DFT results

With DFT-r2SCAN, we obtain for LaCu5Si3 (Cmcm) a lightness (L*) of 79, an a* of -2, a b* (CIELAB color) of 5 and a CIE 1976 a,b chroma of 5.
Calculations on MnFe2NiN (P4/mmm) with DFT-r2SCAN yield a lightness (L*) of 73, an a* of -1, a b* (CIELAB color) of -3 and a CIE 1976 a,b chroma of 3.
Calculations on Y5Bi4P (I4/m) with r²SCAN+rVV10 yield a lightness (L*) of 69, an a* of 0.00, a b* (CIELAB color) of 0.00 and a CIE 1976 a,b chroma of 1.
With DFT-r2SCAN, we obtain for La8NiAl2 (C2/m) a lightness (L*) of 84, an a* of 0.00, a b* (CIELAB color) of 0.00 and a CIE 1976 a,b chroma of 0.00.